First-principles data

With DFT (r2SCAN), we obtain for hexagonal Co3Si (P63/mmc) a largest atom-resolved magnetic moment of 1.43 μ_B, a J_s of 1.09 T, a magnitude of the spin polarisation P at the Fermi energy of 28 % and an energy of the lowest non-ferromagnetic order relative to the ferromagnetic state of 15 meV per magnetic atom.
Calculations on C14 Laves phase Mo2Ni3Si with DFT (r2SCAN) (remark: the magnetic order is undecided) yield a largest atom-resolved magnetic moment of 0.42 μ_B, a J_s of 0.23 T, a magnitude of the spin polarisation P at the Fermi energy of 16 % and an energy of the lowest non-ferromagnetic order relative to the ferromagnetic state of 0.0 meV per magnetic atom.